Simulation summary

α-Al2O3 [R-3c], Hf on Al's site next to Hf on Al's site, charge 0, spin 1, about Ci symmetry, nucleus: O with 2 Al at 1.77 to 1.86 Å and 2 Hf at 2.07 to 2.11 Å, 2.07 Å from the atom with the most spin, mean of 2 alike
functional: r2SCAN on HSE06 geometries
remark: the ground state is unsure
Voronoi atomic spin population ρ: 0.110 electrons

a-InGaZnO (In:Ga:Zn = 4:2:3), O atom (bonded to 3 In and 1 Zn; 3.71 Å from the defect) at an O vacancy with one H 2.2 Å away (charge -1; as H on metal; the missing O was bonded to 1 In, 1 Ga and 2 Zn; the metals nearest to the vacant site are Zn at 1.4 Å, Ga at 1.5 Å, Zn at 2.0 Å, In at 2.4 Å and Zn at 3.4 Å)
functional: HSE06 on r2SCAN geometries
remark: such values missed their lab check; a learned potential made the glass; it may ionize in a larger cell; metals trap two of the electrons, and in HSE06 such forms are almost never as stable as charge +1; the sign means little, as η is near 1
¹⁷O quadrupole coupling constant (C_Q): 1.01 MHz

cubic La<sub>2</sub>O<sub>3</sub>, Pb dopant on a La site (PbLa), at the 8a Wyckoff position with 6 O nearest neighbours, average distance 2.45 Å
functional: DD-RSH-CAM
remark: this method missed its lab check
q<sub>max</sub> (stable charge states): 1 e
q<sub>min</sub> (lowest stable charge state): -3 e

defect complex of C_O and H near the interface of amorphous HfO<sub>2</sub> on amorphous In<sub>3</sub>GaZn<sub>2</sub>O<sub>8</sub>, z = 2.5 Å into amorphous In<sub>3</sub>GaZn<sub>2</sub>O<sub>8</sub>, with z = 0 at interface 1
functional: TASK
remark: one site in one model; a metastable level in HSE06; the glass itself may hold the carrier; includes a wider rearrangement of the stack; the same calculation in HSE06 missed its lab check
(+2/+1) charge transition level above the a-In<sub>3</sub>GaZn<sub>2</sub>O<sub>8</sub> VBM: 1.99 eV

HfO<sub>2</sub>, struck O lattice atom, baddeleyite, monoclinic angle β = 99°, a < b < c, 3 Hf nearest neighbours, 192-atom box at 0 K, PKA kicked along [0.28 -0.91 -1], 45° off the direction to a bonded neighbour, path passing 0.3 Å from the O atom 2.5 Å in front
functional: r2SCAN molecular dynamics
remark: the pseudopotentials are a few % off in the closest collision
peak kinetic energy of any non-PKA atom (39.1 eV recoil): 18.1 eV

CHCCCHCHCC adsorbed on Rh(100)
functional: rev-vdW-DF2
shortest interfacial C–Rh bond, adsorbate C to surface Rh: 2.00 angstrom
max. C-C bond length (adsorbate): 1.45 angstrom

Si<sub>2</sub>Cl<sub>6</sub> adsorbed on the CO-precovered (3.4 nm⁻²), Co/Si-terminated CoSi(100) surface, lateral cell area: 1.17 nm²
functional: rev-vdW-DF2
net charge of the adsorbed species by Bader analysis: -0.52 e
ΔΦ<sub>ads</sub>: 0.17 eV
highest adsorbate normal-mode frequency (harmonic approximation): 565 1/cm

β-Ga2O3 [C2/m], Be on Ga's site next to Zr on Ga's site, in its lowest form at each charge
functional: DD-r2SCAN
remark: the supercell may bias an open shell's anisotropy; not checked against measurements
formation energy shift per percent of tensile biaxial (001) strain, q = +1, at E<sub>F</sub> = E<sub>V</sub>: -9 meV/%
formation energy change per unit tensile strain under [100] uniaxial stress, q = +1, E<sub>F</sub> at the valence band maximum: 0 meV/%